{"formula": "Al3 As2 In1 Sb2", "sg": "R3m, No. 160", "xc": "AM05", "cell volume per atom [A^3/atom]": 27}
{"formula": "Ga1 Pt1", "sg": "P63/mmc, No. 194", "xc": "DFT (LDA)", "remark": "doubtful", "Fermi velocity averaged over the Fermi surface [10⁵ m/s]": 10.40}
{"formula": "AgZn2Al", "sg": "I-4m2", "xc": "DFT-HSE06", "D(E) averaged from about 0.2 eV below to about 0.2 eV above E_F [states/eV per atom]": 0.290, "Fermi velocity averaged over the Fermi surface [10⁵ m/s]": 12.48, "second-order elastic constant C11 [GPa]": 115.3, "second-order elastic constant C12 [GPa]": 66.79, "second-order elastic constant C13 [GPa]": 58.45, "second-order elastic constant C33 [GPa]": 120.8}
{"formula": "Co1 Ir2 Ni1 Si2", "sg": "I-4, No. 82", "xc": "DFT-PBEsol", "polycrystalline P-wave velocity [km/s]": 5.290, "transverse elastic wave velocity in the polycrystal [km/s]": 2.458, "Debye temperature derived from elastic moduli [K]": 346.9}
{"formula": "As1 Ca1 Li1", "sg": "P-6m2, No. 187", "xc": "DFT-HSE06", "calculated minimum vertical band gap [eV]": 1.848}
{"formula": "Au1 Mg4 Zr1", "sg": "P6/mmm, No. 191", "xc": "DFT (LDA)", "calculated electronic band gap [eV]": 0.0}
{"formula": "In3Ga3P4Sb2", "sg": "P3m1", "xc": "GAM", "cell volume per atom [A^3/atom]": 27}
{"formula": "Lu2 Mo1 O6", "sg": "I-42m, No. 121", "xc": "r2SCAN+rVV10", "electron effective mass [m0]": 2.58}
{"formula": "Ir2 Si3", "sg": "P63/mmc, No. 194", "xc": "DFT-HSE06", "D(E) averaged from about 0.2 eV below to about 0.2 eV above E_F [states/eV per atom]": 0.249}
{"formula": "Ba1 Hf1 Mg1 Se4", "sg": "P4/nbm, No. 125", "xc": "DFT-r2SCAN", "calculated minimum vertical band gap [eV]": 3.023}
{"formula": "Be3 Cd1 Te4", "sg": "P-43m, No. 215", "xc": "PET-OMAD-S (machine-learned potential)", "cell volume per atom [A^3/atom]": 25}
{"formula": "Ba2 C1 I2 N2", "sg": "C2/m, No. 12", "xc": "PBE0", "calculated minimum vertical band gap [eV]": 5.682}
{"formula": "In1 N1 Y3", "sg": "Pm-3m, No. 221", "case": "+2.25% biaxial strain in the (001) plane", "xc": "PET-OMat-S (machine-learned potential)", "remark": "without LO-TO splitting", "highest optical phonon frequency at Γ [1/cm]": 417}
{"formula": "La1 Sc1 Si2", "sg": "Amm2, No. 38", "xc": "DFT-HSE06", "wavenumber of the lowest-lying optical phonon at the Brillouin zone centre (negative if imaginary) [1/cm]": 160.0}
{"formula": "CsBrF2", "sg": "R-3m", "case": "-1.5% biaxial strain in the (0001) plane", "xc": "DFT-PBEsol", "E_strain [meV/atom]": 0.871, "half-trace of the in-plane stress tensor (compression negative) [GPa]": -0.414}
{"formula": "Hg1 Pb2 Te4 Zn1", "sg": "Pmm2, No. 25", "xc": "PET-OMAD-S (machine-learned potential)", "remark": "doubtful: it relaxed to a cell whose proportions differ from the given one's by over 8%", "cell volume per atom [A^3/atom]": 36}
{"formula": "Hg6MgS2Se5", "sg": "R3m", "xc": "MACE-MPA-0+D3(BJ) (machine-learned potential)", "bulk modulus B_0 [GPa]": 47}
{"formula": "Al1 C1 N1 Zr1", "sg": "R3m, No. 160", "xc": "DFT-HSE06", "enthalpy of formation [eV/atom]": -0.9}
{"formula": "As3 Ga2 In2 P1", "sg": "C2, No. 5", "xc": "DFT (LDA)", "enthalpy of formation [eV/atom]": -0.3}
{"formula": "La5 O9 Y1", "sg": "P3m1, No. 156", "xc": "r2SCAN+rVV10", "remark": "doubtful", "m_h* (harmonic average over directions) [m0]": 2.487}
{"formula": "Ga4 In1 P5", "sg": "I-4, No. 82", "xc": "DFT-r2SCAN", "enthalpy of formation [eV/atom]": -0.5}
{"formula": "Mg1 Pb7 S1 Se7", "sg": "P3m1, No. 156", "xc": "DFT-PBEsol", "remark": "doubtful: the cells may differ in a second way, such as a distortion that only some of them made, so their differences needn't come from the stated change", "wavenumber of the lowest-lying optical phonon at the Brillouin zone centre (negative if imaginary) [1/cm]": 16.45}
{"formula": "In2Al4N5As", "sg": "Cm", "xc": "DFT (LDA)", "remark": "doubtful: it includes the strain energy of another functional's geometry", "enthalpy of formation [eV/atom]": -0.9}
{"formula": "Cu1 Ir1 Ni1", "sg": "I4mm, No. 107", "case": "on the lattice of CoNiCu", "xc": "PBEsol+SOC", "D(E) averaged from about 0.2 eV below to about 0.2 eV above E_F [states/eV per atom]": 1.140}
{"formula": "Au4Si", "sg": "I-42m", "xc": "r2SCAN+D3(BJ)", "cell volume per atom [A^3/atom]": 18}
{"formula": "Ge1 Pb1 S6 Se2 Zr2", "sg": "Cm, No. 8", "case": "+1% biaxial strain in the (100) plane, other dimensions held", "xc": "r2SCAN+D3(BJ)", "remark": "without LO-TO splitting", "highest optical phonon frequency at Γ [1/cm]": 533}
{"formula": "Ag2 I6 Te1", "sg": "R-3, No. 148", "xc": "HSE06+D3(BJ)", "bulk modulus B_0 [GPa]": 21}
{"formula": "Nb1 V4 W1", "sg": "F-43m, No. 216", "xc": "DFT-r2SCAN", "wavenumber of the lowest-lying optical phonon at the Brillouin zone centre (negative if imaginary) [1/cm]": 165.1}
{"formula": "Ag1 In1 Se4 Zn2", "sg": "I-42m, No. 121", "case": "-3% biaxial strain in the (001) plane", "xc": "DFT-PBEsol", "wavenumber of the lowest-lying optical phonon at the Brillouin zone centre (negative if imaginary) [1/cm]": 41.80}
{"formula": "Ge1 Ir1 Sr2", "sg": "R3m, No. 160", "xc": "DFT-r2SCAN", "cell volume per atom [A^3/atom]": 33}
{"formula": "Ta5Pd2", "sg": "I4/mmm", "xc": "DFT-PBEsol", "bulk modulus B_0 [GPa]": 216}
{"formula": "Al1 Mg2 Zn3", "sg": "R-3m, No. 166", "case": "+1.6% biaxial strain in the (0001) plane", "xc": "DFT-HSE06", "D(E) averaged from about 0.2 eV below to about 0.2 eV above E_F [states/eV per atom]": 0.290, "E_strain [meV/atom]": 1.957, "half-trace of the in-plane stress tensor (compression negative) [GPa]": 0.414}